First-principles data

We ran r2SCAN molecular dynamics on the recoil ejection of F from the surface of clean Al(110) surface after addition of 26.7 F/nm² (kick along the outward normal to the F atom, which has 2 F-Al bonds to the surface and is outermost, 0.90 nm² cell at 0 K, one trajectory after a recoil of 9.202 eV) and found that its height of the F atom above its initial position at 5.72 fs is 0.54 angstrom, its height of the F atom above its initial position at 12.21 fs is 1.07 angstrom, its height of the F atom above its initial position at 18.61 fs is 1.51 angstrom, its height of the F atom above its initial position at 27.78 fs is 2.04 angstrom, its height of the F atom above its initial position at 38.74 fs is 2.58 angstrom and its height of the F atom above its initial position at 49.13 fs is 3.02 angstrom.